Experiment gives HfCl4 (P2/c) a formation enthalpy of -991.9 kJ/mol (298 K). the hafnium chloride HfCl₄ (P2/c) was studied in PBE+D3(BJ), where its E_form equals -2.0 eV/atom. Within MACE-MPA-0 (machine-learned potential), Ti₄IrCu₃ intermetallic (P4/mmm) is found to have an E_form of -0.3 eV/atom. B2 TaRu (Pm-3m) was studied in SevenNet-0 (machine-learned potential), where its E_form equals -0.3 eV/atom. Within LAK, the tantalum niobium oxide TaNbO₄ (P4̄2₁m) (remark: doubtful: it includes the strain energy of another functional's geometry) is found to have an E_form of -2.8 eV/atom. As measured, ZrSiO4 (zircon, I41/amd) has a formation enthalpy of -2033.4 kJ/mol (298 K). Within DFT (LDA), ZrSiO₄ (R3̄m) is found to have an E_form of -2.9 eV/atom. When BN (P63/mmc) is measured, the formation enthalpy is -60.7 kcal/mol (hexagonal, 298 K, combustion calorimetry). Within revTPSS, BN (P63/mmc) (remark: doubtful: it includes the strain energy of another functional's geometry) is found to have an E_form of -1.2 eV/atom. Within DFT (PBEsol), TiNbAl₆ intermetallic (P4/mmm) is found to have an E_form of -0.4 eV/atom. Within SevenNet-0 (machine-learned potential), Ba₂Si₃Ge (C222) is found to have an E_form of -0.4 eV/atom. Ti₃ZrSi₂Ge₂ (Pm) was studied in PET-OMAD-S (machine-learned potential), where its E_form equals -0.8 eV/atom. the vanadium nickel silicide VNiSi (F4̄3m) was studied in DFT (PBEsol), where its E_form equals -0.4 eV/atom. Ta₃NbCo₈ intermetallic (R3m) (spins ferromagnetic) was studied in LAK (remark: doubtful: it includes the strain energy of another functional's geometry), where its E_form equals 0.0 eV/atom. Li₂AuCuCd₄ intermetallic (R3m) was studied in RPBE (remark: doubtful: it includes the strain energy of another functional's geometry), where its E_form equals -0.2 eV/atom.